{"compound": "SiMe3(OMe) adsorbed on amorphous SiO2 with 2.1 OSiMe3 and 2.1 OH per nm²", "system": "coverage 0.69 × 10¹⁴ cm⁻², molecular state", "method": "r²SCAN+rVV10", "remark": "one small patch, and a learned potential made the glass", "shortest donor-H-to-acceptor distance in O-H···O hydrogen bonds from the surface [Å]": 1.64, "maximum adsorption-induced Si–O bond length change [Å]": 0.025, "maximum adsorption-induced Si–C bond length change [Å]": -0.014, "maximum adsorption-induced C–O bond length change [Å]": 0.010}